First-principles data

Task: estimate the LAK + Boltzmann transport with a constant mean free path result for B2 NiBe (r2SCAN structure) (remark: the same calculation in r2SCAN missed its lab check; the lattice has imaginary phonons at 295 K in one or more functionals; the mean Hall coefficient's sign depends on the scattering that is assumed).
Answer: low-field Hall coefficient R$_0$ at T = 295 K -0.975 ×10⁻¹⁰ m³/C

Q: What does HSE06 + Boltzmann transport with a constant relaxation time give for ScNiP in #62 (r2SCAN structure, axes b < a < c) (remark: the same calculation in r2SCAN missed its lab check on Hall coefficients for a constant mean free path; its Fermi surface is small, so slight doping could change this greatly; this method found a gap on its coarse mesh, which may be false; the mean Hall coefficient's sign depends on the scattering that is assumed; so anisotropic that a polycrystal's value can lie far from the mean)?
A: The normal Hall coefficient at 295 K (low field along a, negative for n-type conduction) is -681 ×10⁻¹⁰ m³/C, the ordinary R$_H$ (B ∥ b, B → 0, 295 K) is 325 ×10⁻¹⁰ m³/C, the low-field ordinary Hall coefficient R$_H$ at 295 K for B ∥ c is 1180 ×10⁻¹⁰ m³/C and the direction-averaged ordinary low-field Hall coefficient R$_H$ at 295 K (negative for electrons) is 275 ×10⁻¹⁰ m³/C.

Q: What does r2SCAN + Boltzmann transport with a constant mean free path give for La$_5$Ru$_2$ in #15 (r2SCAN structure, axes b < c < a) (remark: this method missed its lab check; the bands' parts of the mean Hall coefficient nearly cancel, so unequal scattering could change even its sign)?
A: The direction-averaged ordinary low-field Hall coefficient R$_H$ at 295 K (negative for electrons) is -0.390 ×10⁻¹⁰ m³/C.

Task: estimate the HSE06 + Boltzmann transport with a constant mean free path result for ε-HfH$_2$ in #139 (r2SCAN structure) (remark: the same calculation in r2SCAN missed its lab check).
Answer: normal Hall coefficient at 295 K (low field along a, negative for n-type conduction) -1.84 ×10⁻¹⁰ m³/C, low-field ordinary Hall coefficient R$_H$ at 295 K for B ∥ c -8.64 ×10⁻¹⁰ m³/C and direction-averaged ordinary low-field Hall coefficient R$_H$ at 295 K (negative for electrons) -4.11 ×10⁻¹⁰ m³/C